Calculated properties

MnCoGa (#107) / HSE12 / magnetic moment: 1.77 μB/atom